Task: estimate the DFT (LDA) result for VS2 [P63/mmc] (on the lattice of NbS2).
Answer: average DOS within approximately ±0.4 eV of the Fermi level 0.711 states/eV per atom, spin polarization near E<sub>F</sub> 5.66 % and highest spin moment of any atom 0.720 Bohr magnetons

Q: What does DD-r²SCANH give for Sr3Pb5O8 [I4mm] (on the lattice of Ba3Pb5O8)?
A: The absorption edge at α = 10 μm⁻¹ is 3.549 eV, the optical reflectivity at a wavelength of 589 nm is 16.17 %, the real part of the complex refractive index at 589 nm is 2.345, the imaginary part of the refractive index at 589 nm is 0.000, the real part of the complex refractive index at 193 nm is 2.161 and the imaginary part of the refractive index at 193 nm is 1.425.

Q: What does DFT-PBEsol give for Al6O [R-3m]?
A: The average volume per atom is 21.4 Å3/atom.

Q: What does OFR2 give for CuGeAsSe [R3m] (remark: doubtful: it includes the strain energy of another functional's geometry)?
A: The formation enthalpy is -0.16 eV per atom.

Task: estimate the r²SCAN+D3(BJ) result for Cu<sub>2</sub>RhBr<sub>6</sub> (copper rhodium bromide) [R-3].
Answer: average volume per atom 23.7 Å3/atom

Q: What does rMS-RPBEl give for HfTi<sub>2</sub>Zn<sub>2</sub>Al<sub>2</sub> intermetallic [C2/m] (biaxial ε<sub>∥</sub> = +2.25%, (001) plane) (remark: doubtful: the average over energy may be far from the value at the Fermi level itself, and can even change the other way)?
A: The average DOS within approximately ±0.4 eV of the Fermi level is 0.731 states/eV per atom.

Q: What does MACE-MPA-0 (machine-learned potential) give for Mn7Sn [I4/mmm] (remark: not the ground state; without LO-TO splitting)?
A: The ω<sub>max</sub>(Γ) is 203 cm⁻¹.

Q: What does DFT-PBEsol give for Mg<sub>8</sub>Pd<sub>2</sub>Ag<sub>4</sub>SnSi [C2/m] (under 9 GPa)?
A: The average volume per atom is 16.0 Å3/atom.

Q: What does HSE06+D3 give for C<sub>6</sub>H<sub>2</sub>F<sub>4</sub>O<sub>2</sub> [P2<sub>1</sub>/c]?
A: The lattice parameter along the a axis is 6.670 Å, the b-axis lattice constant is 4.684 Å, the lattice constant c is 10.27 Å, the D<sub>calc</sub> is 2.020 g/cm3, the average nearest-neighbor distance is 1.240 Å and the angle β between the conventional lattice vectors a and c is 111.1 deg.

Q: What does rev-vdW-DF2 give for Al3B5N8 [P-6m2] (at 8 GPa)?
A: The average volume per atom is 9.5 Å3/atom.

Q: What does DFT-PBEsol give for AgZn<sub>5</sub> intermetallic [Cmmm] (biaxial ε<sub>∥</sub> = +1.2%, (001) plane)?
A: The average DOS within approximately ±0.2 eV of the Fermi level is 0.283 states/eV per atom and the half-trace of the in-plane stress tensor (compression negative) is 1.401 GPa.

Task: estimate the B3PW91 result for CsRbBrI [P4/mmm] (-2% uniaxial strain parallel to [100]).
Answer: calculated lowest direct band-gap energy E<sub>dir</sub> 5.419 eV

Q: What does r²SCAN+D3(BJ) give for C<sub>4</sub>H<sub>5</sub>N<sub>2</sub>O<sub>3</sub>P [P2<sub>1</sub>/c] (under 3 GPa)?
A: The electron effective mass is 2.13 m_0.

Task: estimate the rev-vdW-DF2 result for W4Se5Te3 [P3m1] (+1% biaxial strain in the (0001) plane).
Answer: average volume per atom 22.7 Å3/atom

Task: estimate the DFT-PBE result for Ni<sub>2</sub>AgSn<sub>2</sub> intermetallic [I4<sub>1</sub>/amd].
Answer: highest spin moment of any atom 0.000 Bohr magnetons

Task: estimate the PET-MAD-S 1.6+D3(BJ) (machine-learned potential) result for InAlSbAs [P3m1].
Answer: bulk modulus B<sub>0</sub> 55 GPa